Computed values

1. low-density a-InGaZnO4 (ρ = 5.24 g/cm³), O atom (bonded to 2 Ga; 2.86 Å from the defect) at an O vacancy holding one H (charge +1; as H on metal; the missing O was bonded to 1 In, 1 Ga and 1 Zn; nearest metals Zn at 1.8 Å, In at 2.0 Å, Ga at 2.8 Å, Zn at 3.0 Å and Zn at 3.3 Å): LAK on r²SCAN geometries (remark: such values missed their lab check; a learned potential made the glass; the structure isn't a minimum in HSE06) C_Q(¹⁷O) 4.65 MHz